Relaxed structures from a DFT study of F on O's site next to Zr on La's site in La2O3 (P-3m1); on the O site with 6 La at a mean 2.73 Å

They can include metastable forms, forms that only their symmetry keeps from distorting, and reference structures, such as a clean host or a free molecule. Many lattices were held, and may come from another functional. Learned potentials proposed many of the starting structures, and made any amorphous part.

A supercell with the defect (1 F, 47 La, 71 O and 1 Zr atoms, charge +1, net moment 1 μB), relaxed in HSE06:
120
Lattice="0 13.6321 0 11.8057 -6.816 0 0 -6.816 -12.254" pbc="T T T"
O 0.026 -6.826 -12.243
O 3.902 -6.806 -12.219
O 2.019 -3.413 -12.171
O 0.025 0.011 -12.249
O 3.953 -0.007 -12.246
La 5.84 -7.912 -10.761
La 9.843 -1.151 -10.773
La 5.947 -1.091 -10.753
La 9.835 -7.963 -10.731
La 7.838 -4.566 -10.743
La 0.002 -4.543 -10.725
La 3.869 -4.535 -10.679
La 2.004 -1.173 -10.711
La 0.026 2.216 -10.699
La 3.946 2.284 -10.733
La 7.87 2.304 -10.738
La 1.966 5.682 -10.728
O 7.816 -9.045 -10.103
O 9.828 -5.688 -10.097
O 0.015 -2.258 -10.068
O 7.876 -2.299 -10.124
O 11.802 -2.32 -10.126
O 9.827 1.123 -10.132
O 5.924 1.173 -10.069
O 3.932 4.543 -10.066
O 1.936 -5.684 -10.026
O 5.841 -5.634 -10.046
O 4.003 -2.253 -10.041
O 1.998 1.083 -10.045
O 9.83 -1.151 -8.375
O 11.738 -11.355 -8.304
O 9.829 -7.979 -8.305
O 5.843 -7.891 -8.286
O 7.856 -4.57 -8.312
O 5.987 -1.084 -8.303
O 0.019 2.186 -8.278
O 3.935 2.282 -8.281
O 7.924 2.313 -8.3
O 1.965 5.652 -8.318
O 3.843 -4.494 -8.155
O 1.991 -1.214 -8.195
La 7.909 -2.315 -7.664
La 11.794 -2.303 -7.658
La 9.84 1.051 -7.681
La 7.779 4.606 -7.696
La 11.8 -9.089 -7.644
La 9.819 -5.698 -7.649
La 5.857 -5.624 -7.62
La 4.081 -2.195 -7.642
La 2.01 1.105 -7.618
La 5.93 1.197 -7.64
La 3.91 4.548 -7.644
La 1.859 7.894 -7.575
O 11.795 -0.244 -6.282
O 9.829 -3.412 -6.18
O 5.983 -3.342 -6.203
O 4.019 0.028 -6.186
O 5.958 3.422 -6.169
F 9.681 3.569 -6.22
O 7.894 -6.82 -6.12
O 8.016 0.101 -6.079
O 1.959 3.379 -6.088
O 3.83 6.815 -6.052
O 11.745 -6.934 -6.048
O 1.481 -3.662 -5.822
La 9.793 -7.851 -4.565
La 3.834 -4.593 -4.573
La 7.865 -4.478 -4.61
La 1.874 -1.228 -4.555
La 5.913 -1.122 -4.619
La 9.912 -1.023 -4.63
La 3.926 2.24 -4.61
La 0.011 2.278 -4.594
La 7.901 2.264 -4.604
La 1.967 5.61 -4.606
La 5.9 5.688 -4.615
Zr 0.275 9.231 -4.243
O 3.94 -2.282 -4.078
O 10.18 1.396 -4.121
O 7.911 -2.208 -3.974
O 1.954 1.083 -3.982
O 5.939 1.155 -3.978
O 3.958 4.511 -3.967
O 7.881 4.537 -3.971
O 5.891 7.985 -4.011
O 9.828 -5.624 -3.926
O 11.783 -2.282 -3.931
O 11.621 4.404 -3.929
O 1.791 7.876 -3.93
O 7.868 -4.49 -2.173
O 1.931 -1.118 -2.182
O 5.859 -1.143 -2.2
O 9.845 -1.031 -2.207
O 7.914 2.239 -2.238
O 3.927 2.25 -2.193
O 5.916 5.69 -2.205
O 3.952 9.023 -2.212
O 0.013 2.291 -2.143
O 1.987 5.645 -2.15
O 9.834 5.734 -2.136
O 0.024 9.079 -2.12
La 3.891 -2.331 -1.571
La 9.832 -5.635 -1.497
La 7.865 -2.212 -1.546
La 11.791 -2.239 -1.517
La 1.97 1.127 -1.514
La 5.907 1.145 -1.529
La 9.871 1.197 -1.503
La 3.969 4.525 -1.522
La 7.87 4.532 -1.533
La 11.797 4.544 -1.464
La 1.993 7.926 -1.461
La 5.927 7.96 -1.536
O 5.939 3.394 -0.086
O 9.841 3.39 -0.075
O 9.831 -3.334 -0.006
O 7.804 0.038 -0.017
O 7.829 6.835 -0.007
O 2.025 10.184 -0.002
O 5.841 10.229 -0.025
